Calculated properties

PBEsol+DMFT predicts that rhombohedral AsF6Fe (R-3) (remark: not the ground state) has a maximum PM-phase persistent d-shell moment of 4.808 μ_B and a largest equal-time local magnetic moment of any d shell of 4.826 μ_B.
PBEsol+DMFT predicts that cubic FeGaMnNi (F-43m) (at 5 GPa) has a maximum PM-phase persistent d-shell moment of 3.078 μ_B and a largest equal-time local magnetic moment of any d shell of 3.343 μ_B.
PBEsol+DMFT predicts that tetragonal NbO4Sr2 (I4/mmm) has a maximum PM-phase persistent d-shell moment of 0.369 μ_B, a largest equal-time local magnetic moment of any d shell of 1.493 μ_B and a quasiparticle mass enhancement 1/Z of 1.409.
PBEsol+DMFT predicts that TaZrCrRu (P4mm) has a maximum PM-phase persistent d-shell moment of 0.544 μ_B, a largest equal-time local magnetic moment of any d shell of 2.003 μ_B and a quasiparticle mass enhancement 1/Z of 1.378.
PBEsol+DMFT gives antiperovskite tetramanganese nitride a maximum PM-phase persistent d-shell moment of 3.862 μ_B and a largest equal-time local magnetic moment of any d shell of 3.953 μ_B.
PBEsol+DMFT gives monoclinic Cr3Rb3STe5 (Cm) a maximum PM-phase persistent d-shell moment of 3.410 μ_B and a largest equal-time local magnetic moment of any d shell of 3.600 μ_B.
PBEsol+DMFT gives tetragonal Ge2LaNiZn (I-4m2) a maximum PM-phase persistent d-shell moment of 0.045 μ_B, a largest equal-time local magnetic moment of any d shell of 0.974 μ_B and a quasiparticle mass enhancement 1/Z of 1.133.
PBEsol+DMFT predicts that trigonal Fe5HfS6 (P-31m) (remark: not the ground state) has a maximum PM-phase persistent d-shell moment of 2.582 μ_B and a largest equal-time local magnetic moment of any d shell of 2.778 μ_B.
PBEsol+DMFT gives rhombohedral copper(III) fluoride (R-3c) a maximum PM-phase persistent d-shell moment of 1.782 μ_B and a largest equal-time local magnetic moment of any d shell of 1.833 μ_B.
PBEsol+DMFT predicts that cubic CuNiTe (F-43m) (-1% biaxial strain parallel to (001)) has a maximum PM-phase persistent d-shell moment of 0.071 μ_B, a largest equal-time local magnetic moment of any d shell of 0.927 μ_B and a quasiparticle mass enhancement 1/Z of 1.200.
PBEsol+DMFT predicts that tetragonal AgPd2Pt (P4/mmm) has a maximum PM-phase persistent d-shell moment of 0.081 μ_B, a largest equal-time local magnetic moment of any d shell of 0.697 μ_B and a quasiparticle mass enhancement 1/Z of 1.081.
PBEsol+DMFT gives rhombohedral STeTi (R-3m) a maximum PM-phase persistent d-shell moment of 0.107 μ_B, a largest equal-time local magnetic moment of any d shell of 1.508 μ_B and a quasiparticle mass enhancement 1/Z of 1.156.
PBEsol+DMFT predicts that trigonal S3Se3Sn2Ti (P3m1) (at 2 GPa) has a maximum PM-phase persistent d-shell moment of 0.031 μ_B and a largest equal-time local magnetic moment of any d shell of 1.438 μ_B.
PBEsol+DMFT predicts that tetragonal dimanganese boride (I4/mcm) (at 8 GPa) has a maximum PM-phase persistent d-shell moment of 0.302 μ_B, a largest equal-time local magnetic moment of any d shell of 1.956 μ_B and a quasiparticle mass enhancement 1/Z of 1.433.
PBEsol+DMFT predicts that tetragonal AlCaPt2Ti (I-4m2) has a maximum PM-phase persistent d-shell moment of 0.244 μ_B, a largest equal-time local magnetic moment of any d shell of 1.616 μ_B and a quasiparticle mass enhancement 1/Z of 1.115.
PBEsol+DMFT predicts that tetragonal CaCu3Ti2 (P4/mmm) (at the lattice parameters of CaTi2Ir3) has a maximum PM-phase persistent d-shell moment of 0.472 μ_B, a largest equal-time local magnetic moment of any d shell of 1.726 μ_B and a quasiparticle mass enhancement 1/Z of 1.397.
PBEsol+DMFT gives tetragonal NbO3Sr (P4/mbm) a maximum PM-phase persistent d-shell moment of 0.182 μ_B, a largest equal-time local magnetic moment of any d shell of 1.494 μ_B and a quasiparticle mass enhancement 1/Z of 1.240.
PBEsol+DMFT predicts that tetragonal GeLi2MoN4 (I-4) (-1% biaxial strain parallel to (001)) has a maximum PM-phase persistent d-shell moment of 0.075 μ_B and a largest equal-time local magnetic moment of any d shell of 1.655 μ_B.
PBEsol+DMFT gives SrNiGaGe2 (I4mm) (on the lattice of SrNiSnGe2) a maximum PM-phase persistent d-shell moment of 0.042 μ_B, a largest equal-time local magnetic moment of any d shell of 0.982 μ_B and a quasiparticle mass enhancement 1/Z of 1.100.
PBEsol+DMFT predicts that cubic Mn4ScTi (F-43m) has a maximum PM-phase persistent d-shell moment of 0.591 μ_B, a largest equal-time local magnetic moment of any d shell of 2.103 μ_B and a quasiparticle mass enhancement 1/Z of 1.629.
PBEsol+DMFT gives hexagonal Ni2SrZn3 (P6/mmm) a maximum PM-phase persistent d-shell moment of 0.038 μ_B, a largest equal-time local magnetic moment of any d shell of 0.881 μ_B and a quasiparticle mass enhancement 1/Z of 1.142.
PBEsol+DMFT gives tetragonal FeNaSe2 (I-4m2) (remark: not the ground state) a maximum PM-phase persistent d-shell moment of 1.889 μ_B, a largest equal-time local magnetic moment of any d shell of 2.444 μ_B and a quasiparticle mass enhancement 1/Z of 3.455.
PBEsol+DMFT predicts that tetragonal CoNi2Ru (I4/mmm) has a maximum PM-phase persistent d-shell moment of 0.410 μ_B, a largest equal-time local magnetic moment of any d shell of 1.564 μ_B and a quasiparticle mass enhancement 1/Z of 1.602.
PBEsol+DMFT gives HfZrTiTeS5 (P1) a maximum PM-phase persistent d-shell moment of 0.014 μ_B and a largest equal-time local magnetic moment of any d shell of 1.442 μ_B.
PBEsol+DMFT gives niobium gallium carbide MAX phase (P63/mmc) (+1.2% biaxial strain parallel to (11-20)) a maximum PM-phase persistent d-shell moment of 0.085 μ_B, a largest equal-time local magnetic moment of any d shell of 1.694 μ_B and a quasiparticle mass enhancement 1/Z of 1.083.
PBEsol+DMFT gives hexagonal CrO2Sn (P63/mmc) (+0.75% biaxial strain parallel to (11-20)) a maximum PM-phase persistent d-shell moment of 2.942 μ_B and a largest equal-time local magnetic moment of any d shell of 3.079 μ_B.
PBEsol+DMFT gives cubic MnPbPd2 (Fm-3m) (under biaxial strain of +2.4% in the (001) plane, other dimensions fixed) a maximum PM-phase persistent d-shell moment of 4.087 μ_B and a largest equal-time local magnetic moment of any d shell of 4.152 μ_B.
PBEsol+DMFT gives ZrNiZnAl (P-3m1) a maximum PM-phase persistent d-shell moment of 0.077 μ_B, a largest equal-time local magnetic moment of any d shell of 1.014 μ_B and a quasiparticle mass enhancement 1/Z of 1.140.
PBEsol+DMFT predicts that orthorhombic CoIn2Y (Cmcm) has a maximum PM-phase persistent d-shell moment of 0.305 μ_B, a largest equal-time local magnetic moment of any d shell of 1.442 μ_B and a quasiparticle mass enhancement 1/Z of 1.301.
PBEsol+DMFT predicts that rhombohedral Cr3MoNb2 (R-3m) (-0.5% biaxial strain parallel to (0001)) has a maximum PM-phase persistent d-shell moment of 0.316 μ_B, a largest equal-time local magnetic moment of any d shell of 2.021 μ_B and a quasiparticle mass enhancement 1/Z of 1.261.
PBEsol+DMFT gives trigonal C3Ta5V (P3m1) a maximum PM-phase persistent d-shell moment of 0.118 μ_B, a largest equal-time local magnetic moment of any d shell of 1.777 μ_B and a quasiparticle mass enhancement 1/Z of 1.087.
PBEsol+DMFT predicts that A15 PtTi3 has a maximum PM-phase persistent d-shell moment of 0.205 μ_B, a largest equal-time local magnetic moment of any d shell of 1.641 μ_B and a quasiparticle mass enhancement 1/Z of 1.208.